Simulation summary

Task: estimate the r2SCAN+rVV10 result for SiMe3(NH2) adsorbed on α-cristobalite SiO2(101) with 4.9 single silanols per nm² (undissociated, 0.61 molecules/nm²) (remark: this method missed its lab check).
Answer: E<sub>slab</sub>+ads − E<sub>slab</sub> − E<sub>ads</sub>,free -0.89 eV